When the F-S pair (F$_{\mathrm{i}}$–S$_{\mathrm{Ge}}$) in diamond-cubic Ge (No. 227) (at the measured lattice, charge -1, atom: S with 2 Ge at 2.28 Å and 1 F at 2.78 Å, part of the defect) is calculated with r2SCAN meta-GGA, the net Bader charge on S in the ground state is -0.80 e.
When a 2-atom Fe cluster on bare GaAs(110) (lowest form found, unreacted with the surface) is calculated with DFT (PBEsol) (remark: the same calculation in r2SCAN+rVV10 missed its lab check; an atom lies within the surface; rests on an intact structure that is metastable against reacting with the surface; a cluster changed between flat and heaped in this method; the flat form isn't level), the E$_{b}$/n relative to isolated adatoms (positive = attractive) is 0.49 eV, the E$_{detach}$ (one atom to an isolated adatom) is 0.97 eV, the E$_{form}$ per atom (vs. bulk metal) is 1.66 eV and the cluster binding energy per atom with respect to atoms in vacuum (> 0 if bound) is 3.99 eV.
We ran RPBE on a single In atom adsorbed on Cu(110) (remark: the same calculation in r2SCAN+rVV10 missed its lab check on metal adatoms) and found that its adatom adsorption energy, E$_{ads}$ = E(slab+atom) − E(slab) − E(atom) is -2.446 eV.
When vacancy-mediated migration of Pt in hexagonal MoC (No. 187) (on Mo's site, paired with a vacancy of Mo, rich limits set by the pure elements or spontaneous vacancies, ignoring other compounds) is calculated with PBEsol on r2SCAN geometries (remark: the same calculation in r2SCAN missed its lab check; diffusion in real samples may be far faster), the activation energy of diffusion with equilibrium vacancies, Mo-rich is 9.08 eV and the activation energy of diffusion with equilibrium vacancies, C-rich is 8.63 eV.
We ran rev-vdW-DF2 on the band of the Ga-O stretch of OH bonded to Ga (the higher in wavenumber of 2 such; one mode per cell) at the reacting site before the step O-H* + Si(OEt)4 → O-Si(OEt)3* + EtOH on amorphous InGaZnO$_{4}$ slab bearing 6.9 OH per square nanometer of surface (1.2 nm² cell) (remark: one small patch, and a learned potential made the glass) and found that its bond length averaged over the stretching bonds is 1.807 angstrom.
When a substrate-free layer, 2.91 nm thick, parallel to the (110) plane of cubic OsSi (No. 221) (14 atomic layers) is calculated with RPBE on rescaled r2SCAN geometries (remark: not checked against measurements), the per-atom excess energy E$_{exc}$ vs. bulk (0 K) is 0.089 eV per atom and the excess energy normalized by the nominal surface area at 0 K is 1.60 J/m^2.
We ran PBEsol on r2SCAN+rVV10 geometries on a free-standing (111) slab of polar orthorhombic (Pca21) ZrO$_{2}$ with 5 cation layers (polar axis c, with 1 HF taken up on each face per 46 Å² cell) (remark: not checked against measurements; it may have no barrier to the lower form; sensitive to the arrangement of H; only metastable) and found that its vacuum level on the side the polarization points toward minus that on the opposite side is -1.17 eV.
We ran RPBE on rescaled r2SCAN geometries on (111) cleavage through a layer of substitutional Mn on Ir sites in cubic Ir (No. 225) (3.91 Mn per nm² or 1 per 4 primitive cells of the plane, neutral cell, cut between atomic planes 2.22 Å apart) (remark: not checked against measurements) and found that its relaxed W$_{sep}$ (total for the two surfaces) is 4.18 J/m^2.
When amorphous indium gallium tin oxide (In:Ga:Sn = 4:1:1 in atomic ratio) with interstitial hydrogen (charge +1, as a hydroxyl whose O is bonded to In at 2.08 Å, In at 2.10 Å, In at 2.49 Å, with the next O 1.81 Å from H) is calculated with r2SCAN meta-GGA (remark: a learned potential made the glass; this method's wavenumbers just missed their lab check), the O-H stretching frequency in the harmonic approximation is 3493 cm^-1, the O–H bond length is 0.977 angstrom and the Bader charge of H is 0.63 e.
We ran DD-r2SCAN on a Tc substitutional on Al in alpha-Al$_{2}$O$_{3}$ (No. 167) (net spin 1 μB at charge +3 and 2 μB at charge +2) (remark: such values missed their lab check) and found that its full width at half maximum of the emission band at 0 K for electron capture at charge +3 is 0.73 eV.
When an N atom (in C5H12CuNO; bonded to 3 C and Cu) of the adsorbed product of the step Si-H* + Cu(dmap)2 → Si-Cu(dmap)* + Hdmap (dmap = 1-dimethylamino-2-propoxo) on Si(100)-(2×1), with one H on each dimer atom (coverage 0.85 per nm²) is calculated with PBEsol ΔSCF on r2SCAN+rVV10 geometries (remark: its lab check passed, but had no case like this; the product may have lower forms), the N 1s core-level binding energy (CLBE, from the surface's pre-adsorption vacuum level, aligned to one measured peak) is 404.82 eV.
When NbN (Fm-3m) (under a constant hydrostatic tension of 2 GPa, in shear on (110) along [1-10], other stresses relaxed, stress and strain counted from the hydrostatic state) is calculated with r2SCAN meta-GGA (remark: in r2SCAN the structure is unstable, or nearly so, even before it's strained), the volumetric strain at a shear strain of 1.4% is 0.0 %, the volumetric strain at a shear strain of 3.5% is 0.2 %, the volumetric strain at a shear strain of 7% is 0.8 %, the volumetric strain at a shear strain of 10.5% is 1.8 %, the volumetric strain at a shear strain of 14% is 3.1 % and the volumetric strain at a shear strain of 17.5% is 4.7 %.
We ran r2SCAN+rVV10 on a vdW bilayer of GaS with zero twist angle and AbbA BccB stacking (under a vertical pressure of 4 GPa, sites lettered from the bottom, anions in capitals) (remark: not checked against measurements) and found that its E$_{VBM}$ − E$_{vac}$ (top-side vacuum, k at 0.13 of Γ→K) is -5.936 eV, its layer 1 contribution to the VBM (layers counted from the bottom) is 49 %, its layer 2 contribution to the VBM (layers counted from the bottom) is 51 %, its M-valley conduction band edge E$_{c}$ relative to the vacuum level on the upper side is -3.853 eV, its fraction of the CBM state localized on layer 1 from the bottom is 47 % and its fraction of the CBM state localized on layer 2 from the bottom is 53 %.
When an O atom (neighbours Ga at 1.86 Å (which has 4 O), Ga at 1.87 Å (5 O), Ga at 2.09 Å (5 O)) in amorphous indium gallium oxide with an atomic In:Ga ratio of 1:5 (defect-free, quenched sample 3) is calculated with HSE06 ΔSCF on r2SCAN geometries (remark: not checked against measurements; a learned potential made the glass), the O 1s core-level binding energy shift relative to the O average in the defect-free film is -0.09 eV.
We ran rev-vdW-DF2 on an ordered monolayer of the alcohol C10H5F17O (R-OH → RO* + ½ H2, R = 1H,1H,2H,2H-perfluorodecyl) on bare Al(111) (3.63 molecules per nm², 1 per cell) (remark: this kind of calculation missed its lab check; such changes were mostly too negative; a thicker slab binds a little more weakly) and found that its coating-induced work function change is 0.12 eV.
We ran transition-state theory on r2SCAN+rVV10 on the reaction C-C + HBr → C-Br + H-C of one molecule with one C-C bond in a-C:H (36 at.% H, C$_{96}$H$_{54}$) (at one 1.57 Å bond picked as typical, with the attacked C bonded to 1 H and 3 C, and the leaving C to 4 C at angles of 98°, 104° and 121° to the bond) (remark: not checked against measurements; the glass is a bond-switching model; the highest of 2 saddles; rough, as the saddle's unstable mode wasn't resolved; the product is barely a minimum; no tunnelling or back reaction) and found that its log10 of the frequency factor in s⁻¹ at 900 °C, zero-point term included is 11.8.
When layered hexagonal phase of AlN containing magnesium at 8.33% and tin at 8.33% of the cation sites, constrained to stay flat (stress-free, one quasi-random Al40Mg4Sn4N48 cell) is calculated with HSE06 on r2SCAN+rVV10 geometries (remark: not checked against measurements), the ΔE$_{v}$ relative to wurtzite (anion alignment) is 0.89 eV and the LUMO level relative to the wurtzite phase's LUMO, aligned at the anions is 0.55 eV.
When diffusion of the substitutional W–Ni-vacancy pair along the Σ3 (112)[1$\bar{1}$0] STGB of CsCl-type NiAl is calculated with r2SCAN meta-GGA (remark: not checked against measurements), the ΔE$_{seg}$ (reference: same defect in bulk NiAl, negative = segregation favored) is -0.51 eV.
We ran ωB97M-V/SMD//B3LYP-D4 with no outer waters on [Hg(SO$_{4}$)$_{2}$(H$_{2}$O)$_{4}$]2- in aqueous media (octahedral, singlet, ligand bound by 2 sulfuryl O; ligand, in any protonation state: sulfate) and found that its lowest Wiberg bond order from Hg to the ligand's sulfuryl O is 0.15, its highest Wiberg bond order from Hg to the ligand's sulfuryl O is 0.16, its smallest Hg–O(water) Wiberg bond index (WBI) is 0.10 and its maximum Hg–OH₂ Wiberg bond index is 0.12.
When the cleavage of the Mo–O bond by aqueous H$_{2}$PO$_{4}$⁻ in the MoO$_{2}$(OH)-OMoO$_{2}$OH cluster model of MoO$_{3}$ (3 further explicit waters, etchant at 1 mol/L, a path on which the metal first binds the new group) is calculated with ωB97M-V/C-PCM//B3LYP-D4 (remark: this method missed its lab check; the change with temperature is unreliable; the metal has fewer neighbors than in many solids, so may react far more easily than its film; the metal may hold too few waters; ωB97M-V's barriers on metals are below measured ones; forms with a further bridge, which can be much lower, were left out), the log₁₀(k$_{TST}$/s⁻¹) per bond (80 °C, [etchant] = 1 M) is 7.6 and the log₁₀(k$_{TST}$/s⁻¹) per bond (160 °C, [etchant] = 1 M) is 8.6.
When the BH$_{3}$* + Br* → BH$_{2}$* + HBr* step on the (110) surface of W is calculated with rev-vdW-DF2 (remark: this method missed its lab check; a lower path, on which other bonds change too, may exist), the reaction barrier referenced to the separately adsorbed reactants is 2.72 eV.
We ran r2SCAN on HSE06 geometries on the vacancy-Al pair (v$_{\mathrm{O}}$–Al$_{\mathrm{Si}}$) in tetragonal ZrSiO$_{4}$ (No. 141) (charge 0, spin 1/2, about Cs symmetry, nucleus: O with 1 Al at 1.71 Å and 2 Zr at 2.12 to 2.14 Å, 1.71 Å from the atom with the most spin) (remark: the sign means little, as η is near 1) and found that its ¹⁷O C$_{Q}$ is -2.22 MHz.
We ran HSE06 on r2SCAN geometries on an O atom (bonded to 3 Ga; 3.99 Å from the defect) at an O vacancy (charge 0; the missing O was bonded to 3 Ga and 1 Zn; nearest metals Ga at 1.6 Å, Ga at 1.8 Å, Ga at 2.1 Å, Zn at 2.7 Å and Ga at 3.5 Å) in amorphous gallium zinc oxide with an atomic Ga:Zn ratio of 5:1 (remark: such values missed their lab check; a learned potential made the glass) and found that its ¹⁷O quadrupole coupling constant (C_Q) is 4.65 MHz.
When P42/nmc-phase Hf$_{0.5}$Zr$_{0.5}$O$_{2}$ whose cation sites are 12.5% Sc and whose O sites are 3.12% vacant, the vacancies compensating the dopant (clamped to the polar phase's (001) plane at 0% biaxial strain, in its own lowest orientation, one quasi-random Hf14Zr14Sc4O62 cell) is calculated with r2SCAN+rVV10 (remark: this method missed its lab check), the ΔE relative to the polar Pca2_1 film is 12.4 meV per formula unit.
When the TS of the ligand exchange ReCl$_{5}$(g) + Al(CH$_{3}$)$_{3}$(g) → Re(CH$_{3}$)Cl$_{4}$(g) + Al(CH$_{3}$)$_{2}$Cl(g) (triplet path, step 2 of 2) is calculated with ωB97X-D3(BJ), the absolute value of the imaginary frequency is 44 cm^-1, the q$_{Hirshfeld}$ (first reactant fragment) is -0.04 e and the α minus β electron population on the first reactant's atoms is 1.94.
When dissolved Mn in Mo3Si (Pm-3n) (rich limits set by the pure elements or spontaneous vacancies, ignoring other compounds) is calculated with optB86b-vdW on r2SCAN geometries (remark: the same calculation in r2SCAN missed its lab check; this route is in doubt), the equilibrium activation energy for diffusion by the Mo vacancy mechanism, relative to its most stable site (Mo-rich limit) is 4.57 eV and the activation energy for Mo-vacancy-mediated diffusion at equilibrium under Si-rich conditions, referenced to the most stable site is 3.96 eV.
We ran r2SCAN ΔSCF on an O atom (of a hydroxyl; neighbours In at 2.23 Å (which has 6 O), In at 2.26 Å (5 O), In at 2.40 Å (6 O); H at 0.984 Å; 0.98 Å from the defect) at interstitial H (charge +1; as a hydroxyl; nearest metals Ga at 2.5 Å, In at 2.6 Å, In at 2.6 Å, In at 2.8 Å and Zn at 3.2 Å) in amorphous In-Ga-Zn oxide (In:Ga:Zn = 2:3:1) (remark: a learned potential made the glass; includes a lasting rearrangement of the glass; without the cell's charged background, about 0.2 eV higher per unit of positive charge) and found that its O 1s core-level binding energy shift relative to the O average in the defect-free film is 1.32 eV.
When a C atom (bonded to H and 2 C; one of 3 alike) of intact adsorbed pyridine on amorphous SiO$_{2}$ surface with F at an areal density of 4.1 atoms/nm² (coverage 0.69 per nm²) is calculated with HSE06 ΔSCF on r2SCAN+rVV10 geometries (remark: not checked against measurements; one small patch, and a learned potential made the glass; the surface is metastable, as it has a lower form), the C 1s core-electron binding-energy shift relative to C bonded to H and 2 C in pyridine vapor, mean over 3 such atoms is 0.84 eV.
When an In atom (bonded to 6 O; 3.63 Å from the defect) at an O vacancy holding one H (charge +1; as H on metal; the missing O was bonded to 3 In and 1 Zn; nearest metals Zn at 1.9 Å, In at 2.1 Å, In at 2.2 Å, In at 2.8 Å and Zn at 3.0 Å) in amorphous In-Ga-Zn oxide (In:Ga:Zn = 5:1:3) is calculated with r2SCAN meta-GGA (remark: not checked against measurements; a learned potential made the glass; without the cell's charged background, about 0.2 eV higher per unit of positive charge; with the core hole its sign may differ), the initial-state In 1s binding energy relative to the average for indium in the defect-free film is -0.04 eV and the initial-state In 1s core-level shift (CLS) from the same atom's binding energy in the pristine structure is 0.00 eV.
When the band of the C-C stretch of CH bonded to two C and Ru (the lower in wavenumber of 2 such; one mode per cell) at the reacting site after the step RuCp2 → Ru(C5H5)* + C5H5* on bare Mo(110) (1.1 nm² cell) is calculated with DFT (PBEsol) (remark: the product may have lower forms), the bond length averaged over the stretching bonds is 1.427 angstrom.
When the vacancy-Zr pair (v$_{\mathrm{Al}}$–Zr$_{\mathrm{Al}}$) in wurtzite AlN (charge 0, spin 1, about Cs symmetry, nucleus: Al with 4 N at 1.87 to 1.89 Å, 1.89 Å from the atom with the most spin, mean of 2 alike) is calculated with DD-PBE0 on HSE06 geometries (remark: the isotropic part lacks core polarization), the ²⁷Al isotropic hyperfine coupling constant is -12.8 MHz and the ²⁷Al dipolar hyperfine coupling b (A$_{∥}$ = a$_{iso}$ + 2b) is 0.65 MHz.
We ran PBE0-D3(BJ)/SMD//B3LYP-D4 on Si–N bond cleavage in the silicon nitride cluster model Si(OH)F$_{2}$-NHSiH$_{3}$ by HF with HCl in aqueous solution (3 further explicit waters, etchant at 1 mol/L, its parts already together, an alternative to the lowest path found, associative path) (remark: this method missed its lab check; rough, as a constrained structure stands in for a saddle; ωB97M-V's Si-N barriers are far below those from measured etch rates) and found that its Gibbs free energy barrier at 25 °C (largest rise from the reactants or any preceding minimum) is 58.0 kJ/mol.